formula	space group	system	method	result
Be2SnSiP4	I-4	+3% biaxial strain in the (001) plane	M06-SX	computed lowest direct bandgap 1.923 eV
ZrTa3Nb4	P4/mmm	-	HSE06 hybrid DFT	atomic volume 18.5 Å^3/atom